DFT results

Crystal, Case, Theory, Remark, "O 1s binding energy shift without final-state effects, relative to the O average in the defect-free film [eV]", Initial-state ΔBE(O 1s) vs. the same atom without the defect [eV]
amorphous Ga2O3, "O atom (bonded to 3 Ga; 2.88 Å from the defect) at an O vacancy (charge 0; the missing O was bonded to 3 Ga; nearest metals Ga at 1.5 Å, Ga at 1.6 Å, Ga at 2.2 Å, Ga at 3.4 Å and Ga at 3.5 Å)", r²SCAN, not checked against measurements; a learned potential made the glass; with the core hole its sign may differ, 0.12, -0.40
amorphous In-Ga oxide (In:Ga = 1:5), "O atom (neighbours Ga at 1.86 Å (which has 4 O), Ga at 1.90 Å (4 O), In at 2.10 Å (5 O); 2.21 Å from the defect) at an O vacancy holding one H (charge +1; as H on metal; the missing O was bonded to 3 Ga; nearest metals Ga at 1.9 Å, Ga at 2.1 Å, Ga at 2.3 Å, In at 3.0 Å and Ga at 3.4 Å)", r²SCAN, "not checked against measurements; a learned potential made the glass; without the cell's charged background, about 0.2 eV higher per unit of positive charge; with the core hole its sign may differ", 0.70, 0.68
amorphous 4:2:3 indium-gallium-zinc oxide, "O atom (bonded to 2 In, 1 Ga and 1 Zn; to 2 In and 1 Ga without the defect; 3.63 Å from the defect) at interstitial H (charge -1; as a hydroxyl; nearest metals In at 2.6 Å, In at 2.7 Å, In at 3.0 Å, Zn at 3.0 Å and In at 3.2 Å)", r²SCAN, "not checked against measurements; a learned potential made the glass; metals trap two of the electrons, and in HSE06 such forms are almost never as stable as charge +1; without the cell's charged background, about 0.2 eV higher per unit of positive charge; with the core hole its sign may differ", -0.54, -0.14
amorphous 1:3:2 indium-gallium-zinc oxide, "O atom (bonded to 2 Ga and 1 Zn; 3.62 Å from the defect) (the lower in shift of 2 such) at interstitial H (charge -1; as a hydroxyl; nearest metals Ga at 2.4 Å, Zn at 2.6 Å, In at 2.9 Å, Zn at 3.0 Å and Zn at 3.0 Å)", r²SCAN, "not checked against measurements; a learned potential made the glass; metals trap two of the electrons, and in HSE06 such forms are almost never as stable as charge +1; includes a lasting rearrangement of the glass; without the cell's charged background, about 0.2 eV higher per unit of positive charge; with the core hole its sign may differ", -0.36, -0.22
amorphous InGaZnO4 of low density (5.53 g/cm³), "O atom (bonded to 2 In and 1 Ga; 3.74 Å from the defect) at an O vacancy holding one H (charge +1; as H on metal; the missing O was bonded to 2 In and 1 Ga; nearest metals Ga at 2.0 Å, In at 2.1 Å, In at 2.7 Å, Ga at 3.0 Å and Zn at 3.3 Å)", r²SCAN, "not checked against measurements; a learned potential made the glass; without the cell's charged background, about 0.2 eV higher per unit of positive charge; with the core hole its sign may differ", 0.08, 0.14
amorphous 1:1:4 indium-gallium-zinc oxide, "O atom (bonded to 3 In and 1 Ga; to 2 In, 1 Ga and 1 Zn without the defect; 3.10 Å from the defect) at an O vacancy holding one H (charge -1; as H on metal; the missing O was bonded to 1 In and 3 Zn; nearest metals Ga at 1.5 Å, In at 1.8 Å, Zn at 2.5 Å, Zn at 2.6 Å and Zn at 3.3 Å)", r²SCAN, "not checked against measurements; a learned potential made the glass; metals trap two of the electrons, and in HSE06 such forms are almost never as stable as charge +1; without the cell's charged background, about 0.2 eV higher per unit of positive charge; with the core hole its sign may differ", -0.27, -0.49
amorphous indium-zinc oxide (1:2 In:Zn), "O atom (bonded to 1 In and 3 Zn; 3.32 Å from the defect) at an O vacancy holding one H (charge +1; as H on metal; the missing O was bonded to 4 In; nearest metals In at 1.9 Å, In at 2.2 Å, In at 2.5 Å, Zn at 2.9 Å and In at 2.9 Å)", r²SCAN, "not checked against measurements; a learned potential made the glass; without the cell's charged background, about 0.2 eV higher per unit of positive charge; with the core hole its sign may differ", -0.31, 0.02
amorphous indium-zinc oxide (1:1 In:Zn), "O atom (neighbours In at 2.09 Å (which has 4 O), In at 2.12 Å (5 O), In at 2.19 Å (6 O), Zn at 2.30 Å (5 O); 2.5 Å from the defect) at interstitial H (charge -1; as H on metal; nearest metals In at 2.0 Å, In at 2.0 Å, Zn at 2.8 Å, In at 2.9 Å and In at 3.8 Å)", r²SCAN, "not checked against measurements; a learned potential made the glass; usually not the lowest form at this charge; without the cell's charged background, about 0.2 eV higher per unit of positive charge; with the core hole its sign may differ", -0.44, -0.51
amorphous 2:1:3 indium-gallium-zinc oxide, "O atom (bonded to 2 In and 2 Zn; 2.95 Å from the defect) at an O vacancy holding one H (charge -1; as H on metal; the missing O was bonded to 2 In and 1 Zn; nearest metals Zn at 1.8 Å, In at 2.1 Å, In at 2.3 Å, In at 3.3 Å and In at 3.4 Å)", r²SCAN, "not checked against measurements; a learned potential made the glass; metals trap two of the electrons, and in HSE06 such forms are almost never as stable as charge +1; includes a lasting rearrangement of the glass; without the cell's charged background, about 0.2 eV higher per unit of positive charge; with the core hole its sign may differ", -0.10, 0.13
amorphous 1:1:2 indium-gallium-zinc oxide, "O atom (bonded to 3 In and 1 Zn; 2.82 Å from the defect) at an O vacancy (charge 0; the missing O was bonded to 3 In and 1 Zn; nearest metals In at 1.8 Å, Zn at 1.8 Å, In at 2.2 Å, In at 2.9 Å and Zn at 3.7 Å)", r²SCAN, not checked against measurements; a learned potential made the glass; with the core hole its sign may differ, -0.13, 0.08
amorphous In-Ga-Zn oxide (In:Ga:Zn = 1:4:1), "O atom (neighbours Ga at 1.86 Å (which has 4 O), Ga at 1.87 Å (4 O), Zn at 2.32 Å (5 O), In at 2.42 Å (4 O); 3.23 Å from the defect) at an O vacancy (charge 0; the missing O was bonded to 1 In and 1 Ga; nearest metals Ga at 1.6 Å, In at 1.7 Å, Ga at 2.8 Å, Zn at 3.0 Å and Ga at 3.7 Å)", r²SCAN, not checked against measurements; a learned potential made the glass; with the core hole its sign may differ, -0.07, -0.35
amorphous In-Ga-Zn oxide (In:Ga:Zn = 10:1:1), "O atom (bonded to 4 In; 3.44 Å from the defect) at interstitial H (charge -1; as a hydroxyl; nearest metals Zn at 2.5 Å, In at 2.6 Å, In at 2.7 Å, In at 3.4 Å and In at 3.6 Å)", r²SCAN, "not checked against measurements; a learned potential made the glass; it may ionize in a larger cell; metals trap two of the electrons, and in HSE06 such forms are almost never as stable as charge +1; includes a lasting rearrangement of the glass; without the cell's charged background, about 0.2 eV higher per unit of positive charge; with the core hole its sign may differ", -0.19, 0.01
amorphous In-Ga-Zn oxide (In:Ga:Zn = 2:1:1), "O atom (bonded to 1 In and 2 Ga; 2.77 Å from the defect) at interstitial H (charge +1; as a hydroxyl; nearest metals Ga at 2.3 Å, In at 2.4 Å, Ga at 2.5 Å, Ga at 2.8 Å and In at 3.0 Å)", r²SCAN, "not checked against measurements; a learned potential made the glass; without the cell's charged background, about 0.2 eV higher per unit of positive charge; with the core hole its sign may differ", 0.25, 0.15
amorphous In2O3, "O atom (bonded to 3 In; 2.44 Å from the defect) at an O vacancy holding one H (charge +1; as H on metal; the missing O was bonded to 4 In; nearest metals In at 2.2 Å, In at 2.2 Å, In at 2.4 Å, In at 2.6 Å and In at 3.6 Å)", r²SCAN, "not checked against measurements; a learned potential made the glass; includes a lasting rearrangement of the glass; without the cell's charged background, about 0.2 eV higher per unit of positive charge; with the core hole its sign may differ", 0.13, 0.54
amorphous In-Ga-Zn oxide (In:Ga:Zn = 3:1:1), "O atom (bonded to 3 In; 3.96 Å from the defect) at an O vacancy (charge +2; the missing O was bonded to 2 In and 1 Ga; nearest metals Ga at 1.9 Å, In at 2.2 Å, In at 2.2 Å, In at 3.4 Å and In at 3.8 Å)", r²SCAN, "not checked against measurements; a learned potential made the glass; includes a lasting rearrangement of the glass; without the cell's charged background, about 0.2 eV higher per unit of positive charge; with the core hole its sign may differ", -0.33, 0.19
amorphous In-Ga oxide (In:Ga = 3:1), "O atom (bonded to 4 In; 3.97 Å from the defect) at interstitial H (charge -1; as a hydroxyl; nearest metals Ga at 2.5 Å, In at 2.6 Å, In at 2.9 Å, Ga at 3.0 Å and In at 3.1 Å)", r²SCAN, "not checked against measurements; a learned potential made the glass; metals trap two of the electrons, and in HSE06 such forms are almost never as stable as charge +1; without the cell's charged background, about 0.2 eV higher per unit of positive charge; with the core hole its sign may differ", -0.15, 0.04